Calculated properties

* C11H18INO [P-1, triclinic]: r2SCAN+rVV10 N 2p orbital occupancy per atom 2.9, centroid of the occupied N 2p PDOS (E_VBM = 0) -7.38 eV, I 5p orbital occupancy per atom 5.7, centroid of the occupied I 5p PDOS (E_VBM = 0) -0.53 eV